Calculated properties

[HSE06 hybrid DFT] trigonal InGaAsSb (No. 156): calculated E_gap = 0.00 eV
[HISS] MgIrSb (F-43m): calculated E_gap = 0.00 eV
[PET-OMAD-S (machine-learned potential)] CsCl-type RhAl: V/N = 13.1 Å^3/atom
[WC] Cd2HgZn3S6 (P3m1), +2% biaxial strain in the (10-10) plane, other dimensions held: calculated lowest direct bandgap = 0.587 eV
[DFT (PBEsol)] trigonal Pb₂CdS₂Se (No. 164) (remark: without LO-TO splitting): highest-frequency Γ mode without LO–TO splitting = 238 1/cm
[PET-OMAD-S (machine-learned potential)] monoclinic ordered InBr₀.₆I₀.₄ (No. 12): θD from elastic constants = 97.36 K
[MACE-MPA-0 (machine-learned potential)] CdHgSeTe (Pm), +1.6% uniaxial strain along [001]: lowest zone-centre optic mode frequency (negative when imaginary) = 22.62 1/cm
[r2SCAN meta-GGA] tetragonal InRh₂NiC (No. 123): calculated E_gap = 0.00 eV
[MACE-MPA-0 (machine-learned potential)] tetragonal LaScCu₂O₂Te₂ (No. 99), same cell size and shape as YScCu₂O₂Te₂: lowest zone-centre optic mode frequency (negative when imaginary) = 50.17 1/cm
[r2SCAN meta-GGA] orthorhombic IrWO₅ (No. 38): crystallographic density Dx = 8.324 g/cm^3, mean nearest-neighbor separation = 1.886 Å, lattice constant a = 3.760 Å, b-axis lattice constant = 3.922 Å, unit-cell parameter c = 12.34 Å, average Ir-site bond length (6 nearest neighbors) = 1.964 Å
[PBEsol+D3(BJ)] tetragonal K₂GaH₅ (No. 123): heat of formation = -0.17 eV atom⁻¹
[r2SCAN meta-GGA] cubic LiMgHgP (No. 216): hole effective mass (harmonic mean over directions) = 0.103 m₀
[DFT-LDA] cubic Ca₂ScAuO₆ (No. 225): calculated E_gap = 1.70 eV
[r2SCAN meta-GGA] tetragonal ZnAl₂Se₄ (No. 111) (remark: without LO-TO splitting): highest-frequency Γ mode without LO–TO splitting = 408 1/cm
[HSE06 hybrid DFT] tetragonal Sc₂HfAg (No. 123) (remark: doubtful): N(E) within ~0.2 eV of EF = 0.847 states/eV per atom, Fermi-surface average of vF = 3.177 10⁵ m/s
[HSE06 hybrid DFT] orthorhombic MgGeZn₂O₄ (No. 25): V/N = 13.5 Å^3/atom
[r2SCAN meta-GGA] trigonal MgCa₂F₆ (No. 162), under uniaxial strain of +1.5% in the [0001] direction: ε(0) = 6.5
[HSE06 hybrid DFT] monoclinic K₂HOCl (No. 11): calculated E_gap = 5.49 eV
[r2SCAN meta-GGA] PtCoO2 (R-3m), +1.5% shear strain between [0001] and [11-20]: N(E) within ~0.2 eV of EF = 0.118 states/eV per atom, ħω_p (directional average) = 4.815 eV, (ρλ)_avg over directions = 22.32 10⁻¹⁶ Ω m², E_strained − E_unstrained = 0.618 meV atom⁻¹, σ_shear = 1.292 GPa
[r2SCAN meta-GGA] tetragonal Zr₂Sn (No. 140) (remark: without LO-TO splitting): highest-frequency Γ mode without LO–TO splitting = 253 1/cm
[DFT (PBEsol)] rhombohedral BeMg₂Zn₂Te₅ (No. 160), under uniaxial strain of -1.2% in the [1-100] direction (remark: without LO-TO splitting): highest-frequency Γ mode without LO–TO splitting = 470 1/cm
[r2SCAN+rVV10] orthorhombic Mg₂InHf₃Ir₆ (No. 71): heat of formation = -0.82 eV atom⁻¹
[r2SCAN+rVV10] monoclinic TlPbFCl₂ (No. 11): V/N = 25.7 Å^3/atom
[HSE06 hybrid DFT] tetragonal ordered GaTe₀.₅Se₀.₅ (No. 99): lowest zone-centre optic mode frequency (negative when imaginary) = 52.07 1/cm